Computed values

According to r²SCAN+D3(BJ), a freestanding sheet of Zr3S2Se4 (C2/m) (N = 3 layers) has an electron affinity of 5.25 eV.